First-principles data

With r2SCAN on HSE06 geometries, we obtain for a Mg dopant on an Al site (Mg<sub>Al</sub>) in α-Al<sub>2</sub>O<sub>3</sub> (charge 0, spin 1/2, about C1 symmetry, nucleus: Al with 6 O at 1.83 to 1.98 Å, 1.87 Å from the atom with the most spin) a ²⁷Al nuclear quadrupole coupling constant (NQCC) of -2.36 MHz and a Voronoi atomic spin population ρ of -0.007 electrons.

With r2SCAN on HSE06 geometries, we obtain for a N vacancy (V<sub>N</sub>) in AlN (charge +2, spin 1/2, about C3v symmetry, nucleus: Al with 4 N at 1.86 to 1.93 Å, 5.1 Å from the atom with the most spin, mean of 3 alike) a ²⁷Al nuclear quadrupole coupling constant (NQCC) of 6.44 MHz and a Voronoi atomic spin population ρ of 0.002 electrons.